Q: What does r2SCAN give for C4MoTa4 (space group I4/m, No. 87)?
A: The elongation of the crystal's equilibrium form is 1, the particle flatness (Wulff model) is 1.02, the relative area of the most exposed facet family in the Wulff construction is 66 %, the weighted surface energy of the Wulff shape is 2.074 J/m^2, the formation energy at a particle size of 5 nm is -0.388 eV atom⁻¹ and the sphericity of the Wulff shape is 0.81.